Calculated properties

- D022 HfAl$_{3}$: RPBE a 3.974 Å, unit-cell parameter c 8.966 Å [experiment: a = 3.893, c = 8.925 Å (D022)]
- amorphous In-Ga oxide (In:Ga = 3:1), metal with a share of the trapped electrons at interstitial H (charge -1; with two electrons trapped on metals): HSE06 on r²SCAN geometries (remark: such values missed their lab check, which had only other elements; a learned potential made the glass; most sites may ionize in a larger cell; some sites aren't minima in HSE06; some sites include a lasting rearrangement of the glass; most sites are probably less stable than at charge +1) site-averaged magnitude of C_Q for ¹¹⁵In coordinated to 5 O (7 sites) 205 MHz
- reactant complex (RC) for the abstraction BCl$_{3}$(g) + SiH$_{3}$(g) → BCl$_{2}$(g) + SiH$_{3}$Cl(g), doublet: PBE0-D3(BJ)//ωB97X-D3(BJ) (remark: not checked against measurements) enthalpy change from the free reactants at 298 K -36.1 kJ/mol
- alpha-quartz SiO$_{2}$, Cu–C defect pair (Cu$_{\mathrm{i}}$–C$_{\mathrm{O}}$), charge -1, atom: O with 1 Si at 1.57 Å and 1 Cu at 1.79 Å, 1.8 Å from the defect: HSE06 ΔSCF on r²SCAN geometries (remark: such values missed their lab check) O 1s XPS chemical shift relative to the defect-free host -3.12 eV
- Au-In compound Au$_{3}$In$_{2}$ [P$\bar{3}$m1], r2SCAN structure: r²SCAN+SOC (remark: the lattice has imaginary phonons at 295 K in one or more functionals) ρ₀λ product along a (constant mean free path approximation) 12.2 ×10⁻¹⁶ Ω m², resistivity–mean free path product for transport along c, constant-λ approximation 16.5 ×10⁻¹⁶ Ω m², ratio λ/⟨σ⟩ of mean free path to direction-averaged conductivity (constant λ) 13.3 ×10⁻¹⁶ Ω m²
- gas-phase reaction B(OMe)3 + NH3 → B(NH2)(OMe)2 + MeOH: PBE0-D3(BJ) (remark: not checked against measurements) heat of reaction at 298 K (ΔH, negative if exothermic) 31.6 kJ/mol, ΔS of reaction at T = 298 K and p = 1 bar 23 J/(mol K)
- clean α-Al$_{2}$O$_{3}$(0001), C atom (in C4H10Ga; bonded to 3 H and C; C-C 1.54 Å) of reacted GaEt3 (split into C4H10Ga (on Al and O) and C2H5 (on Al)), coverage 0.73 per nm²: r²SCAN ΔSCF on r²SCAN+rVV10 geometries (remark: not checked against measurements; other products may be lower) C 1s chemical shift ΔE$_{b}$ against C with 3 H and one C as neighbours in triethylgallium vapour -0.32 eV, initial-state part of the C 1s shift (relative to C bonded to 3 H and C in gaseous GaEt3) 0.62 eV, final-state (screening) part of the C 1s shift (relative to C bonded to 3 H and C in gaseous GaEt3) -0.94 eV
- gas-phase reaction HCl + cyclo[OSiH2OSiH2OSiH2] → HOSiH2OSiH2OSiH2Cl, second reactant: a molecular model of a siloxane ring of three Si; surface modeled: silica: transition-state theory with Eckart tunneling on CCSD(T)//ωB97X-D3(BJ) (remark: not checked against measurements; part of the path wasn't followed, so the barrier may be higher) log10 k at 100 °C (high-pressure limit, k in cm³ molecule⁻¹ s⁻¹) -25.9, log10 k at 200 °C (high-pressure limit, k in cm³ molecule⁻¹ s⁻¹) -23.1, log10 k at 300 °C (high-pressure limit, k in cm³ molecule⁻¹ s⁻¹) -21.2, log10 k at 400 °C (high-pressure limit, k in cm³ molecule⁻¹ s⁻¹) -19.9